Calculations on the reaction Ru(MeCp)2* → Ru(cyclo[C(CH2)CHCHCHCH])(MeCp)* + H* on Ru(0001) precovered with 1.3 (MeCp) per nm² (cell cross-section 1.59 nm^2) with RPBE//rev-vdW-DF2 yield a ΔΔE_TS (covered − clean, each vs. gas phase) of 0.54 eV.